Simulation summary

Task: estimate the LDA (VWN) result for Li$_8$Ga in No. 139 (remark: doubtful).
Answer: D(E) averaged from about 0.2 eV below to about 0.2 eV above E$_F$ 0.403 states/eV per atom

Q: What does N12 give for MgTiRh$_4$Zn$_2$ in No. 123 (ordering with P4/mmm symmetry, 100% of pairs unlike)?
A: The D(E) averaged from about 0.4 eV below to about 0.4 eV above E$_F$ is 0.431 states/eV per atom.